First-principles data

| Compound | Space group | System | Theory | Remark | Result |
|---|---|---|---|---|---|
| Sr$_{2}$NaLaIr | P4/mmm | - | r2SCAN | - | volume per atom 40 Å3/atom |
| GaCl$_{2}$Br | C2/m | under 4.5 GPa | r2SCAN+D3(BJ) | - | frequency of the lowest Γ-point optical mode (negative values denote imaginary frequencies) -28.31 cm-1 |
| GaSb3As4 | P-3m1 | - | PBEsol | - | calculated density 6.654 g/cm3; average nearest-neighbour interatomic distance 2.819 Å; cell parameter a 3.892 Å; lattice parameter c 13.97 Å; mean Sb-site bond distance (CN = 6) 2.888 Å |
| Tl2Cu6Se3S | Cm | - | PBEsol | doubtful: the gap is so narrow that the bands may be crossed or inverted | computed electronic band gap 0.1 eV |
| ZrTaC$_{2}$ | P4mm | - | MS2 | doubtful: it includes the strain energy of another functional's geometry | E$_{f}$ -0.8 eV per atom |
| Sn$_{5}$Pb$_{3}$O$_{12}$ | P1 | - | PBEsol | doubtful | reciprocal of the direction-averaged inverse hole effective mass 1.421 m_e |
| InGaAl4P6 (indium gallium aluminum phosphide) | P3m1 | -2% biaxial strain in the (0001) plane | PBEsol | - | frequency of the lowest Γ-point optical mode (negative values denote imaginary frequencies) 43.57 cm-1; average ε$_{∞}$ 9.022; orientationally averaged refractive index in the long-wavelength limit 3.004; optical anisotropy Δn (n$_{e}$ − n$_{o}$) 0.055 |
| Te$_{2}$As$_{2}$S | R-3m | - | rev-vdW-DF2 | - | G$_{VRH}$ 24.46 GPa; E$_{VRH}$ 60.34 GPa; C$_{11}$ 103.9 GPa; C$_{12}$ 23.14 GPa; C$_{13}$ 20.43 GPa |
| CdZn3O4 | P-4m2 | - | r2SCAN | - | E$_{f}$ -1.5 eV per atom |
| Sr$_{4}$MgCdP$_{2}$As$_{2}$ | Pm | - | TASK | - | computed E$_{g}$ (direct) 1.957 eV |
| ScInGa$_{2}$N$_{4}$ | P2/m | ε_[001] = +1%, uniaxial | r2SCAN | - | computed electronic band gap 1.2 eV |
| Ba2Pd3P | Pmm2 | - | PET-OMat-S (machine-learned potential) | - | volume per atom 26 Å3/atom |